Within Boltzmann transport at a constant relaxation time (r2SCAN's bands fitted to HSE06's, with spin-orbit coupling), ruthenium ditelluride (Pa$\bar{3}$, cubic) (temperature: 600, bands: hse06, doping: 21) is found to have a power factor S²σ at optimal electron doping at 600 K for a relaxation time of 10 fs of 5.9 μW/(cm K²), a (S²σ)_max for electron doping along the highest-PF axis (CRTA, τ = 10 fs, T = 600 K) of 5.9 μW/(cm K²), an n-type power factor anisotropy at 600 K (best-axis peak over worst-axis value at the same doping) of 1.0, a S (p-type, 10²¹ cm⁻³, 600 K, constant τ) of 168 uV/K, an inertial (conductivity) effective mass at 10²¹ holes/cm³ and 600 K of 1.33 m₀ and a N$_{v}$*K* (p = 10²¹ cm⁻³, T = 600 K) of 4.4.

Within Boltzmann transport at a constant relaxation time (r2SCAN's bands fitted to HSE06's, with spin-orbit coupling), cubic perovskite cesium cadmium bromide (Pm$\bar{3}$m, cubic) (temperature: 600, bands: hse06, doping: 21) is found to have a power factor S²σ at optimal electron doping at 600 K for a relaxation time of 10 fs of 5.0 μW/(cm K²), a (S²σ)_max for electron doping along the highest-PF axis (CRTA, τ = 10 fs, T = 600 K) of 5.0 μW/(cm K²), an n-type power factor anisotropy at 600 K (best-axis peak over worst-axis value at the same doping) of 1.0, a S (p-type, 10²¹ cm⁻³, 600 K, constant τ) of 159 uV/K, an inertial (conductivity) effective mass at 10²¹ holes/cm³ and 600 K of 1.43 m₀ and a N$_{v}$*K* (p = 10²¹ cm⁻³, T = 600 K) of 3.6.

Within Boltzmann transport at a constant relaxation time (r2SCAN's bands fitted to HSE06's, with spin-orbit coupling), Br$_{6}$CdCs$_{2}$Mg (Fm$\bar{3}$m, cubic) (temperature: 600, bands: hse06, doping: 21) is found to have a power factor S²σ at optimal electron doping at 600 K for a relaxation time of 10 fs of 5.6 μW/(cm K²), a (S²σ)_max for electron doping along the highest-PF axis (CRTA, τ = 10 fs, T = 600 K) of 5.6 μW/(cm K²), an n-type power factor anisotropy at 600 K (best-axis peak over worst-axis value at the same doping) of 1.0, a S (p-type, 10²¹ cm⁻³, 600 K, constant τ) of 154 uV/K, an inertial (conductivity) effective mass at 10²¹ holes/cm³ and 600 K of 2.32 m₀ and a N$_{v}$*K* (p = 10²¹ cm⁻³, T = 600 K) of 1.6.

Within Boltzmann transport at a constant relaxation time (r2SCAN's bands fitted to HSE06's, with spin-orbit coupling), K$_{2}$S$_{7}$Sb$_{4}$ (C2/c, monoclinic) is found to have a power factor S²σ at optimal electron doping at 600 K for a relaxation time of 10 fs of 19.1 μW/(cm K²), a (S²σ)_max for electron doping along the highest-PF axis (CRTA, τ = 10 fs, T = 600 K) of 37.9 μW/(cm K²), a p-type power factor maximised over carrier concentration at 600 K for a 10 fs scattering time of 13.8 μW/(cm K²), a doping-optimized p-type power factor along the most favorable axis at 600 K for a 10 fs scattering time of 20.4 μW/(cm K²), an electron transport effective mass at 600 K and a carrier density of 10²¹ cm⁻³ of 0.89 m₀ and an n-type Seebeck coefficient S (CRTA, n = 10²¹ cm⁻³, T = 600 K) of -32 uV/K.